DFT results

B1 InAs, tin-for-indium substitution, 1 of 16 replaced by TASK → density of states within about 0.4 eV of the Fermi level 0.491 states/eV per atom
CaNiCN, (100) film, about 9 Å thick (on the ordered crystal's own axes), with Sr for the outermost Ca by MS-B86bl → work function 2.28 eV
AgRhLa₂Mg₄ [Amm2], calcium-for-lanthanum substitution (13-fold site), 1 of 8 replaced by PET-OMat-S (machine-learned potential) → substitution energy 0.07 eV
Al₅Ru₆Mo (001) [Immm], 19.0 Å thick layer by r2SCAN → density of states within about 0.2 eV of the Fermi level 0.514 states/eV per atom
Ag₃Pt (112̄0) [R3̄m], 7.0 Å thick layer by HISS (remark: doubtful: it includes the strain energy of another functional's geometry) → surface energy 1.16 J/m2
AuUCsTe₃ (110) [Cmcm], 4.2 Å thick layer by LDA → largest spin moment on one atom 2.108 μB
Mg3ZrCu4 [R-3m], Mo substituting for Zr, 1 in 4 by r2SCAN → substitution energy 1.62 eV
A15 Nb₃Ge, tin-for-niobium substitution, 1 of 24 replaced by LDA → density of states within about 0.4 eV of the Fermi level 0.872 states/eV per atom
TiPt3SSe7 [Cm], Rh substituting for Pt (site 3 of 3), 1 in 6 by r²SCAN+D3(BJ) → lattice constant a 22.59 Å, lattice constant b 3.659 Å, lattice constant c 6.262 Å, mean distance from the doped site to its 6 nearest neighbours 2.487 Å, change in volume per atom -3.175 %
Hf2ZrNi2Si3 [C2/m] by TM (remark: doubtful: it includes the strain energy of another functional's geometry) → energy of formation -1.00 eV/atom
In2GaAl2As5 [C2] by SevenNet-0 (machine-learned potential) → bulk modulus 53 GPa
HgCdGeSe₄ [I4̄], neutral vacant mercury site, 35-site supercell, all Δμ = 0 relative to the elemental phases by r2SCAN → defect formation energy 2.23 eV
Zr₆C₃O₂ [C2/m] by MACE-MPA-0 (machine-learned potential) → shear modulus (Hill average) 99.91 GPa, Young's modulus (Hill average) 253.1 GPa, Poisson's ratio (Hill average) 0.267, longitudinal speed of sound in a polycrystal 6.860 km/s, transverse speed of sound in a polycrystal 3.869 km/s, elastic Debye temperature 532.7 K
D019 GaFe₃, copper-for-iron substitution, 1 of 18 replaced by HSE06 (remark: doubtful: it includes the strain energy of another functional's geometry) → substitution energy -0.13 eV
Ir₂LaGeSi (100) [I4mm], 16.5 Å thick layer by r2SCAN → theoretical band gap 0.00 eV
CuZr₄Sc (110) [P4/mmm], 8.9 Å thick layer by vdW-DF3-opt1 (remark: doubtful: it includes the strain energy of another functional's geometry) → surface energy 1.68 J/m2
Ga2Se2Te [Cc], neutral Te vacancy, 40-atom cell by PBEsol → mean outward shift of the defect site's first shell of neighbours -0.097 Å, largest shift of a host atom 0.696 Å
Sn₅Se₄ [P2₁/c], neutral vacant selenium site (site 1 of 2), in the tin-rich limit, using a cell of 36 atoms by HSE06 (remark: doubtful: it includes the strain energy of another functional's geometry) → defect formation energy 0.82 eV
PdLi₂Au₄ [Immm] by PET-MAD-S 1.6 (machine-learned potential) → shear modulus (Hill average) 25.67 GPa, Young's modulus (Hill average) 70.85 GPa, highest zone-centre vibration of the computed cell 331.2 cm⁻¹, energy of mixing from Au4Li3 and Au4Pd3 in the Immm structure -17.81 meV/atom, Poisson's ratio (Hill average) 0.380, longitudinal speed of sound in a polycrystal 3.141 km/s
NaInSe2 [R-3m], (11-20) surface, 4.0 Å film by PBE0@PBE → theoretical band gap 3.72 eV
rock-salt CdO, tantalum-for-cadmium substitution, 1 of 16 replaced by optB86b-vdW → density of states within about 0.4 eV of the Fermi level 0.094 states/eV per atom
Rh4CoNi5 [C2/m] by r2SCAN → shortest distance between two atoms 2.516 Å
AlGa₆P₇ [Imm2] by r2SCAN → lattice constant a 3.858 Å, lattice constant b 27.00 Å, lattice constant c 5.455 Å
Pt₈Y₂P [Cm], neutral interstitial oxygen, 33-site supercell, all Δμ = 0 relative to the elemental phases by SevenNet-0 (machine-learned potential) → defect formation energy -1.41 eV